Simulation summary

a-InGaZnO4, Zn atom (bonded to 6 O; 3.18 Å from the defect) at interstitial H (charge -1; as H on metal; nearest metals Ga at 1.7 Å, Zn at 1.7 Å, Zn at 2.8 Å, Ga at 3.1 Å and Zn at 3.2 Å) by r2SCAN (remark: not checked against measurements; a learned potential made the glass; usually not the lowest form at this charge; without the cell's charged background, about 0.2 eV higher per unit of positive charge; with the core hole its sign may differ) -> initial-state Zn 1s core-level binding energy shift relative to the Zn average in the defect-free film -0.19 eV, initial-state Zn 1s core-level binding energy shift relative to the same atom in the defect-free structure 0.01 eV